Computed values

Crystal  Case  Theory  Resulting in-plane strain in the transverse direction [%]
BiSbTe<sub>3</sub>  sheet, +4% uniaxial strain along the shortest lattice vector  DFT (PBEsol)  -1.084
ScSb<sub>3</sub>Se<sub>4</sub>Te<sub>2</sub>  sheet, uniaxial strain of +1% in the sheet plane, transverse to the shortest primitive vector  DFT (r2SCAN)  -0.203
TiSn3Se8  sheet, +1.5% uniaxial strain in its plane, at right angles to a shortest lattice vector  hybrid DFT (HSE06)  -0.292